Calculations on the aqueous oxidation of the Si-C bond of SiF3-CH3 (a cluster model of a low-k organosilicate) by H2O2 (3 further explicit waters, etchant at 1 mol/L, multistep oxidation) with LC-ωPBE-D3(BJ)/SMD//B3LYP-D4 (remark: this method missed its lab check; in ωB97M-V/SMD it lies below a neighboring minimum, so is no barrier from that side) yield a ΔG‡(TS1) vs. separated reactants (Si–O formation + H transfer, 25 °C) of 51.1 kJ mol⁻¹.
Calculations on the rupture of the Ge–H bond of the Ge model cluster GeH(GeH3)2–H by NH3(aq) (microsolvated by 3 additional H2O, c(etchant) = 1 mol/L, direct path without an adduct) with ωB97M-V/SMD//B3LYP-D4 (remark: this method missed its lab check; no saddle was found, so a constrained structure stands in for it) yield a free energy of TS1 (forming Ge-N, breaking Ge-H) relative to isolated reactants at 25 °C of 172.3 kJ mol⁻¹.
Calculations on F⁻-mediated hydrolysis of the Si–O linkage in the SiO2 model compound Si(OH)3-OSi(OH)3 under aqueous conditions (microsolvated by 3 extra waters, 1 mol/L etchant, associative route) with PBE0-D3(BJ)/SMD//B3LYP-D4 (remark: this method missed its lab check; in ωB97M-V/SMD it lies below a neighboring minimum, so is no barrier from that side) yield a ΔG‡(TS1) vs. separated reactants (Si–O formation + H transfer, 25 °C) of 47.7 kJ mol⁻¹.
With ωB97M-V/C-PCM//B3LYP-D4, we obtain for the aqueous oxidation of the Ge-Si bond of GeHF2-SiH3 (a cluster model of SiGe) by HO2⁻ (3 further explicit waters, etchant at 1 mol/L, multistep oxidation) (remark: this method missed its lab check; no saddle was found, so a constrained structure stands in for it) a Gibbs free energy of the first transition state (Ge-O bond formation) relative to the separated reactants at 25 °C of 17.1 kJ mol⁻¹.
With DLPNO-CCSD(T)/CBS//B3LYP-D4 plus ωB97M-V/SMD solvation, we obtain for the splitting of Si(OH)3-OSiH3 (SiO2 model cluster) at the Si–O bond by H2O2 (its O–O bond remaining unbroken) under aqueous conditions (microsolvated by 3 extra waters, 1 mol/L etchant, associative route) (remark: this method missed its lab check; in ωB97M-V/SMD it lies below a neighboring minimum, so is no barrier from that side) a ΔG‡(TS1) vs. separated reactants (Si–O formation + H transfer, 25 °C) of 78.5 kJ mol⁻¹.
With r2SCAN-D4/SMD//B3LYP-D4, we obtain for aqueous-phase Ge–Si bond scission by HF2⁻ in the Ge(OSiH3)2(SiH3)-SiH3 model cluster for SiGe under native oxide (microsolvated by 3 extra waters, 1 mol/L etchant, associative route) (remark: this method missed its lab check; no saddle was found, so a constrained structure stands in for it) a Gibbs free energy of the first transition state (Ge-F bond formation) relative to the separated reactants at 25 °C of 39.5 kJ mol⁻¹, a Gibbs free energy change ΔG on going from the separated reactants to the second TS (Ge–Si scission) at 25 °C of 141.8 kJ mol⁻¹ and a free-energy change from the separated reactants to the third transition state at 25 °C (formation of the Ge-F bond and transfer of 2 H) of 137.7 kJ mol⁻¹.
Calculations on the wet-etch reaction in which H3PO4 in water breaks the Si-Si bond of silicon modeled as a Si(SiH3)F2-SiH3 cluster (microsolvated by 3 extra waters, 1 mol/L etchant, associative route) with PBE0-D3(BJ)/SMD//B3LYP-D4 (remark: this method missed its lab check; in ωB97M-V/SMD it lies below a neighboring minimum, so is no barrier from that side; the vibrations don't confirm a saddle) yield a Gibbs free energy of the first transition state (Si-O bond formation) relative to the separated reactants at 25 °C of 19.0 kJ mol⁻¹.
With ωB97M-V/C-PCM//B3LYP-D4, we obtain for In–As bond cleavage in In(OH)2(H2O)-AsH2 (a cluster model of InAs) by H2SO4 in aqueous solution (3 additional explicit water molecules, 1 M preassociated etchant, incoming ligand binds to the metal first) (remark: this method missed its lab check; a structure keeps a stray imaginary mode; includes the metal's uptake of water; the metal may hold too few waters) a Gibbs free energy of the first transition state (In-O bond formation) relative to the separated reactants at 25 °C of -55.4 kJ mol⁻¹.